compound & case & theory & remark & intrinsic-atomic-orbital (IAO) charge of S (ground state) [e] \\
\hline
HfO$_2$/SiO$_2$/strained-Si$_{0.75}$Ge$_{0.25}$(001) stack (Si in-plane lattice parameter) & added S atom (bonded to 2 Si at 2.11 Å with an angle of 101°; 0.6 Å into the amorphous SiO2 from the Si0.75Ge0.25/SiO2 interface at the channel's lower face) at a Si dangling bond (backed by two Ge and one Si) with added S (charge -1; 0.2 Å into the Si0.75Ge0.25 from the Si0.75Ge0.25/SiO2 interface at the channel's lower face) in a stack & HSE06 & one small model of the interface; the alloy is an ordered stand-in & -0.41 \\